Formula & System & Method & Remark & Energy change on adsorption of the intact molecule (negative if bound) [eV] \\
\hline
bare W(110) & MoO2Br2 adsorbed on a full inhibitor layer of butanethiol (bound by BuSH → C4H9S* + ½ H2; 6.1 per nm²), less one molecule per cell,, 1.48 nm² cell & r2SCAN+rVV10 & not checked against measurements; it binds more strongly between the inhibitors; the adsorbed precursor is ionized, so this holds only at about one per cell; the reference layer relaxed to a lower form & -1.11 \\
hydroxylated monoclinic ZrO2(-111), with 4.5 bridging OH per nm² & tetrakis(dimethylamido)zirconium adsorbed on a full inhibitor layer of aniline (bound by aniline + OH* → C6H6N* + H2O; 2.3 per nm²), less one molecule per cell,, 1.33 nm² cell & rev-vdW-DF2//r2SCAN+rVV10 & not checked against measurements & -1.59 \\
disordered RuO2 layer on Ru(0001), with 3.8 OH per nm² (a model of ruthenium's native oxide) & H2 adsorbed on a full inhibitor layer of butanethiol (bound by BuSH + OH* → C4H9S* + H2O; 3.8 per nm²), 1.57 nm² cell & RPBE//r2SCAN+rVV10 & r2SCAN+rVV10 missed its lab check on layers' densities and losses; a structure isn't fully relaxed; its electronic state is in doubt; one patch of a glass that a learned potential made & 0.16 \\
bare amorphous HfO2 & bis(ethylcyclopentadienyl)ruthenium adsorbed on a full inhibitor layer of aniline (bound by aniline → C6H6N* + H*; 1.7 per nm²), 1.19 nm² cell & rev-vdW-DF2//r2SCAN+rVV10 & not checked against measurements; crowded by its periodic images; one patch of a glass that a learned potential made & -0.83 \\
clean rhodium (111) surface & HfCl4 adsorbed on a full inhibitor layer of butanethiol (bound by BuSH → C4H9S* + ½ H2; 7.0 per nm²), 0.99 nm² cell & optB88-vdW//r2SCAN+rVV10 & not checked against measurements; its electronic state is in doubt; r2SCAN+rVV10's magnetism here may be an artefact & -0.38 \\
bare TiN(100) & Mo(CO)6 adsorbed on a full inhibitor layer of 2,2,6,6-tetramethyl-3,5-heptanedione (enol) (bound by Hthd → C11H19O2* + ½ H2; 1.7 per nm²), less one molecule per cell,, 1.78 nm² cell & rev-vdW-DF2//r2SCAN+rVV10 & not checked against measurements; its electronic state is in doubt & -1.07 \\
amorphous SiO2 with 4.1×10¹⁴ OH/cm² & (1,3-cyclohexadiene)(methylcyclopentadienyl)iridium adsorbed on a full inhibitor layer of (dimethylamino)trimethylsilane (bound by SiMe3(NMe2) + H* → SiC3H9* + C2H7N; 2.8 per nm²), 1.45 nm² cell & r2SCAN+rVV10 & not checked against measurements; one patch of a glass that a learned potential made; the slab has a lower form & -0.63 \\
amorphous InGaZnO4 with 6.9×10¹⁴ OH/cm² & bis(cyclopentadienyl)ruthenium adsorbed, 1.16 nm² cell & ωB97M-V//r2SCAN+rVV10 & not checked against measurements; one patch of a glass that a learned potential made; the slab has a lower form & -1.03 \\
clean molybdenum (110) surface & H2 adsorbed on a full inhibitor layer of trimethoxy(phenyl)silane (bound by SiPh(OMe)3 → SiC9H13O3* + ½ H2; 1.3 per nm²), 1.54 nm² cell & rev-vdW-DF2//r2SCAN+rVV10 & r2SCAN+rVV10 missed its lab check on layers' densities and losses & -0.27 \\
amorphous Ta2O5 with 4.7 OH per nm², carrying the product of O-H* + Mo(NMe2)4 → O-Mo(NMe2)3* + HNMe2 (with further changes of bonds) & H2 adsorbed, 1.27 nm² cell & ωB97M-V//r2SCAN+rVV10 & not checked against measurements; one patch of a glass that a learned potential made; the precursor's own reaction is doubtful; the slab has a lower form & -0.16 \\
clean copper (111) surface & AlCl3 adsorbed on a full inhibitor layer of aniline (bound by aniline → C6H6N* + ½ H2; 5.4 per nm²), 1.48 nm² cell & rev-vdW-DF2//r2SCAN+rVV10 & not checked against measurements & -0.66 \\
hydroxylated rutile SnO2(110), with 4.7 terminal OH and 4.7 bridging OH per nm² & bis(ethylcyclopentadienyl)ruthenium adsorbed on a full inhibitor layer of (dimethylamino)trimethylsilane (bound by SiMe3(NMe2) + H* → SiC3H9* + C2H7N; 2.3 per nm²), 1.29 nm² cell & optB88-vdW//r2SCAN+rVV10 & not checked against measurements; sensitive to the slab's thickness & -0.69 \\
clean platinum (111) surface & H2O adsorbed on a full inhibitor layer of butylphosphonic acid (bound by BuPO3H2 → PC4H10O3* + ½ H2; 4.8 per nm²), 1.67 nm² cell & rev-vdW-DF2//r2SCAN+rVV10 & r2SCAN+rVV10 missed its lab check on layers' densities and losses & -0.31 \\
hexagonal-phase La2O3(0001) hydroxylated to 10.0 OH groups/nm² & MoO2Cl2 adsorbed, 1.20 nm² cell & r2SCAN+rVV10 & not checked against measurements; includes a surface proton's move; the slab has a lower form; the surface has many forms, and lower ones may exist & -3.17 \\
bare Ru(0001) & H2O adsorbed on a full inhibitor layer of isopropanol (bound by iPrOH → C3H7O* + ½ H2; 3.8 per nm²), 1.57 nm² cell & r2SCAN+rVV10 & this method missed its lab check on layers' densities and losses; includes a rearrangement of the surface & -0.61 \\
Cu2O(100) with 5.6 bridging OH per nm² (a model of copper's native oxide), carrying the product of Ru(C6H6)(chd) → C12H13Ru* + H* (by C-H scission, and then H2O leaves to the gas, taking the surface's OH with it) & H2 adsorbed, 1.43 nm² cell & HSE06-D3(BJ)//r2SCAN+rVV10 & not checked against measurements; the precursor's own reaction is doubtful & -0.12 \\
AlN(0001), with NH2 on three in four of the top Al atoms and NH3 on the rest, carrying the product of Ru(C6H6)(chd) → Ru(C6H6)* + chd & H2 adsorbed, 1.00 nm² cell & HSE06-D3(BJ)//r2SCAN+rVV10 & not checked against measurements; its electronic state is in doubt; the polar slab has an unscreened field; the precursor's own reaction is doubtful; the reference surface relaxed to a lower form & -0.08 \\
bare cubic TaN(100), distorted & MoO2Cl2 adsorbed on a full inhibitor layer of acetic acid (bound by AcOH → C2H3O2* + ½ H2; 5.2 per nm²), 1.54 nm² cell & rev-vdW-DF2//r2SCAN+rVV10 & not checked against measurements; the adsorbed precursor is ionized, so this holds only at about one per cell; the ideal slab's distortion is peculiar to this cell & -0.84 \\
a-Si3N4 with 4.3 NH2/nm² and 4.3 NH/nm² & bis(ethylcyclopentadienyl)ruthenium adsorbed on a full inhibitor layer of 1,2-ethanedithiol (bound by ethanedithiol + NH2* → C2H5S2* + NH3; 3.4 per nm²), 1.16 nm² cell & rev-vdW-DF2//r2SCAN+rVV10 & not checked against measurements; crowded by its periodic images; one patch of a glass that a learned potential made; the reference layer relaxed to a lower form; the slab has a lower form & -0.70 \\
OH-covered wurtzite CoO(0001) (5.7 bridging OH/nm²) as a model for the native oxide on Co & bis(ethylbenzene)molybdenum adsorbed, 1.40 nm² cell & HSE06-D3(BJ)//r2SCAN+rVV10 & not checked against measurements & -1.09 \\
2×1 reconstruction of the Si0.5Ge0.5 (100) surface terminated with one chlorine per dimerized atom & PH3 adsorbed, 1.22 nm² cell & HSE06-D3(BJ)//r2SCAN+rVV10 & not checked against measurements; one random arrangement of the alloy & -0.19 \\
fully H-covered 4H-SiC(0001) with one adatom on each top Si site & methoxo(methyl)bis(methylcyclopentadienyl)hafnium adsorbed, 0.98 nm² cell & ωB97M-V//r2SCAN+rVV10 & not checked against measurements; on the hexagonally stacked one of this polytype's two terraces & -0.78 \\
Si(100)-2×1 fully covered by H–Si–Si–NH2 dimers with the same orientation along the row & MoCl5 adsorbed, 1.18 nm² cell & HSE06-D3(BJ)//r2SCAN+rVV10 & not checked against measurements; includes a rearrangement of the surface; the adsorbed molecule has a nearly broken bond & -3.11 \\
amorphous Al2O3 with 7.2 OH per nm², carrying the product of O-H* + RuCpEt(CO)2 → O-RuEt(CO)2* + CpH & H2 adsorbed, 1.11 nm² cell & ωB97M-V//r2SCAN+rVV10 & not checked against measurements; one patch of a glass that a learned potential made; the precursor's own reaction is doubtful; the slab has a lower form & -0.07 \\